Computed values

Crystal; Space group; Method; Result
tetragonal KTl2Zn2F7; I4/mmm; DFT-r2SCAN; "Bader volume averaged over K sites 17.5 Å^3; Bader volume averaged over Tl sites 27.7 Å^3; Bader volume averaged over Zn sites 8.3 Å^3; Bader volume averaged over F sites 13.4 Å^3"
monoclinic Co4GeAs3; Pm; DFT-r2SCAN; "Bader volume averaged over Co sites 10.8 Å^3; Bader volume averaged over Ge sites 14.2 Å^3; Bader volume averaged over As sites 15.6 Å^3"
hexagonal Ti4AuGaN2; P-6m2; DFT-r2SCAN; "Bader volume averaged over Ti sites 9.6 Å^3; Bader volume averaged over Au sites 23.1 Å^3; Bader volume averaged over Ga sites 20.9 Å^3; Bader volume averaged over N sites 11.3 Å^3"
hexagonal Y3Ge5; P-62c; DFT-r2SCAN; "Bader volume averaged over Y sites 16.3 Å^3; Bader volume averaged over Ge sites 24.6 Å^3"